First-principles data

Formula; System; Method; Remark; Net s spin on the atom (in its PAW sphere) [electrons]; Net p spin on the atom (in its PAW sphere) [electrons]; Net d spin on the atom (in its PAW sphere) [electrons]
amorphous-phase InGaZnO4; "Zn atom (neighbours O at 1.97, 2.01, 2.16 and 2.18 Å; nearest metal Ga at 2.68 Å; 1.9 Å from the defect) at an O vacancy holding one H (charge 0; as H on metal; the missing O was bonded to 1 In, 1 Ga and 1 Zn; nearest metals Ga at 1.9 Å, Zn at 1.9 Å, In at 2.5 Å, Ga at 2.6 Å and In at 2.9 Å)"; r²SCAN; "a learned potential made the glass; it may ionize in a larger cell; this form is never the stable one in HSE06"; 0.027; 0.033; 0.016